First-principles data

Within r2SCAN meta-GGA, TiSi<sub>2</sub> (Strukturbericht C54), (113) twin boundary, Cl on Si site (substituting for Si 0.3 Å from the boundary plane, one solute atom per 0.72 nm², with a the shortest axis and c the longest) (remark: not checked against measurements; the solute relaxes over 1 Å off that site) is found to have a solute binding energy relative to a substitutional site in bulk TiSi<sub>2</sub>, negative if bound of 0.11 eV.